At the r2SCAN+rVV10 level, CsEr$_2$Ag$_3$Te$_5$ (space group Cmcm, #63) shows a vibrational free energy F$_{vib}$ at T = 50 K of 15 meV/atom, a vibrational free energy F$_{vib}$ at T = 100 K of 6 meV/atom, a vibrational free energy F$_{vib}$ at T = 200 K of -28 meV/atom, a vibrational free energy F$_{vib}$ at T = 298 K of -73 meV/atom, a vibrational free energy F$_{vib}$ at T = 600 K of -256 meV/atom and a vibrational free energy F$_{vib}$ at T = 1000 K of -559 meV/atom.